Calculated properties

formula	space group	system	theory	remark	result
additional O atom in a-Ta4N5	-	mean of the supercells, without zero-point correction	r²SCAN	not checked against measurements; a most stable site has a host atom moved to another place, and a lower one may have been missed; a lower path may have been missed; for H in metallic glasses such barriers are mostly above the measured ones; a learned potential made the glass	activation energy for diffusion 3.35 eV
amorphous Al2O3 with 7.2 OH per nm²	-	reaction O-H* + Mo(MeCp)(CO)2(NO) → O-Mo(CO)2(NO)* + MeCpH (Mo(MeCp)(CO)2(NO) = dicarbonyl(methylcyclopentadienyl)(nitrosyl)molybdenum), 1.11 nm² cell	r²SCAN+rVV10	one patch of a glass that a learned potential made; the slab has a lower form	d_Mo-O (new bond, product state) 1.87 Å
the reaction AlH3Br* → AlH2Br* + H* on Al/Sc-terminated Al3Sc(111)	-	-	harmonic transition-state theory on RPBE//rev-vdW-DF2	the saddle has no imaginary mode on a rigid slab; the saddle is mainly another motion than the bond's breaking	log10 kf(200 °C) in s⁻¹ 12.7; log10 kf(300 °C) in s⁻¹ 12.5; log10 kf(400 °C) in s⁻¹ 12.4; log10 kb (s⁻¹ per site, unit coverages) at 300 °C 9.1
single Fe adatom on suspended graphene containing a divacancy with its 4 edge atoms alternately replaced by N and O	-	-	HSE06+rVV10 on r²SCAN+rVV10 geometries	the same calculation in r2SCAN+rVV10 missed its lab check	E_sheet + E_free atom − E_sheet+atom at the most stable site 3.33 eV; energy at the most stable site relative to an adatom on the pristine sheet -3.19 eV
gaseous AgCl(N2)	-	name: chloro(dinitrogen)silver	binary-encounter-Bethe (BEB) theory on Hartree-Fock orbitals with an ωB97M-V threshold	not checked against measurements; Hartree-Fock's electronic state may differ from DFT's	total cross section for ionization by electron impact at 10 eV 0.0681 Å²; total cross section for ionization by electron impact at 12 eV 0.877 Å²; total cross section for ionization by electron impact at 15 eV 2.09 Å²; total cross section for ionization by electron impact at 20 eV 4.25 Å²; total cross section for ionization by electron impact at 30 eV 7.50 Å²; total cross section for ionization by electron impact at 50 eV 10.3 Å²
hydroxylated m-HfO2(-111) with 2.3 terminal and 2.3 bridging OH groups per nm²	-	band of the Hf-O stretch of OH bonded to Hf (mixed with the torsion of OH bonded to Hf; one mode per cell) at the reacting site before the step O-H* + SiMe3(NMe2) → O-SiMe3* + HNMe2, cell covering 1.3 square nanometres	GGA-PBEsol	not checked against measurements	infrared intensity I⊥ (per cell, field perpendicular to the surface plane) 31 km/mol
K adatom on a free-standing 1H-MoSe2 monolayer with two neighbouring V_Se2 column vacancies, top and bottom Se missing in each	-	-	r²SCAN+rVV10	not checked against measurements	trans-sheet penetration energy barrier measured from the as-landed position 1.78 eV
single N2 molecule in an interstitial position in amorphous 1:2 In-Zn oxide	-	at a site beside a void where it rests at charge 0 as an N2 molecule, with N bonded to In at 2.40 Å, and N bonded to Zn at 2.35 Å, Fermi level at the conduction band minimum, against N2 gas	HISS	a learned potential made the glass; not checked against measurements; without dispersion; one site in one model	energy required to form the defect in charge state 0 1.43 eV
Mo(CO)6 adsorbed on Mo(110) precovered with 11.4 O per nm²	-	1.75 nm² cell	rev-vdW-DF2	the layer rearranges into a higher form than its reference, and a lower one may exist; the layer has a lower arrangement that the search missed	minimum Mo(ads)-Mo(surf) bond distance 2.94 Å; minimum bond length from adsorbed-species carbon to surface molybdenum 2.09 Å; minimum bond length from adsorbed-species oxygen to surface molybdenum 2.10 Å; longest Mo-C bond length in the adsorbate 2.23 Å; longest C-O bond length in the adsorbate 1.36 Å
the aqueous equilibrium [Zn(H2O)6]²⁺ + CH5N ⇌ [Zn(CH5N)(H2O)5]²⁺ + H2O	-	ligand, in any protonation state: methylamine	ωB97M-V/SMD//B3LYP-D4 with 12 explicit outer waters plus a DLPNO-CCSD(T) correction found without them	the same calculation in ωB97M-V/SMD missed its lab check; the method's mean absolute error on like measurements is 2.3 log units	common logarithm of the equilibrium binding constant at 25 °C 4.5
zinc- and zirconium-codoped wurtzite AlN, with 8.33% and 8.33% of cation sites occupied, respectively	-	fully relaxed, single Al40Zn4Zr4N48 SQS	HSE06 on r²SCAN+rVV10 geometries	this method missed its lab check	calculated band gap Eg (counting any defect levels) 3.53 eV
beta-silicon nitride	-	(H_i–v_N) defect complex, charge -3, Cs symmetry, local vibrational mode: the highest of 2, mainly a stretch of Si-H	PBEsol at r²SCAN's lattice	-	vibrational frequency in the harmonic approximation 1642 1/cm
indium gallium zinc oxide	R3m	point defect Ta_In, ordered structure, +2 charge state	GGA-PBEsol	its small supercell probably lowers the symmetry	Ta–O interatomic distance (3 closest O neighbours) 1.99 Å; Ta–O bond-stretching force constant (3 nearest O neighbours) 7.9 eV/Å²; d(Ta–O) for the 4th–5th nearest O atoms 2.04 Å; Ta–O stretching force constant for the 4th to 5th nearest O atoms 4.8 eV/Å²; d(Ta–O) for the 6th nearest O atom 2.06 Å; bond-stretching force constant k between Ta and its 6th closest O atom 3.9 eV/Å²
ring cleavage of cyclo[CHCHCHCHCHCHCHCH]* to give CHCHCHCHCHCHCHCH* on the (111) facet of Cu	-	-	harmonic transition-state theory on rev-vdW-DF2	this method missed its lab check on barriers; only an estimate, as no saddle converged	log10 kf(200 °C) in s⁻¹ -8.1; log10 kf(300 °C) in s⁻¹ -4.4; log10 kf(400 °C) in s⁻¹ -1.7; log10 kb(300 °C) in s⁻¹, backward reaction 5.0; log10 of the reactive sticking probability at 300 °C -6.5
dissociative electron attachment to gas-phase C2F3Br yielding Br⁻ and C2F3	-	parent molecule: bromotrifluoroethylene	CCSD(T)//ωB97X-D3(BJ)	not checked against measurements	thermochemical threshold at 0 K 0.21 eV
molybdenum disilicide	I4/mmm	Na diffusing by the vacancy mechanism, substituting for Si, as a complex with a vacant Si site	PBEsol on r²SCAN geometries	not checked against measurements; activation energies built on it missed their lab check	migration energy in the (001) plane 1.01 eV; upper limit on the migration energy for diffusion in all three dimensions 1.82 eV; highest saddle-point energy for solute jumps, relative to the most stable solute–vacancy pair 0.22 eV